{"compound": "Fe8O11", "space_group": "#5", "method": "r2SCAN+U", "net spin moment [μ_B/atom]": 0.42}
{"compound": "Al(OH)3", "space_group": "#1", "method": "r2SCAN+D4", "net spin moment [μ_B/atom]": 0.00}
{"compound": "BaAg2S2", "space_group": "#164", "method": "HSE", "net spin moment [μ_B/atom]": 0.00}
{"compound": "MnAlF5", "space_group": "Cmcm", "method": "r²SCAN", "net spin moment [μ_B/atom]": 0.00}
{"compound": "VTcI6", "space_group": "#9", "method": "r2SCAN+rVV10", "net spin moment [μ_B/atom]": 0.00}
{"compound": "BaSiOSe2", "space_group": "P212121", "method": "GGA-PBE", "net spin moment [μ_B/atom]": 0.00}
{"compound": "BaZrWN4", "space_group": "#82", "method": "r²SCAN", "net spin moment [μ_B/atom]": 0.00}
{"compound": "Rb3Fe3Cl13", "space_group": "#3", "method": "r2SCAN+rVV10", "remark": "the magnetic order is undecided", "net spin moment [μ_B/atom]": 0.21}